La2YCuO5 (C2/m) by DFT-r2SCAN → density 5.60 g/cm³, energy above competing phases 92 meV/atom, cohesive energy 6.47 eV/atom
CoFe2In3GaO10 (R3m) by r²SCAN+U → largest atomic moment 3.83 μB, magnetisation 0.00 T, lead of parallel spins over the best other order -138 meV per magnetic atom
BaMn$_{3}$Se$_{4}$ (barium manganese selenide) (P3$_{1}$21, No. 152) by DFT-r2SCAN → energy of formation -1.3 eV per atom
La$_{2}$Ni$_{2}$Se$_{5}$ (lanthanum nickel selenide) (P2$_{1}$/c, No. 14) by r²SCAN+rVV10 → net moment 0.0 μB per atom